Simulation summary

Crystal	Space group	Functional	Remark	Energy of mixing from TlBiS2 and KBiS2 in the R-3m structure [meV/atom]
KTl2Bi3S6	C2/m, No. 12	AM05	doubtful: it includes the strain energy of another functional's geometry	-2.237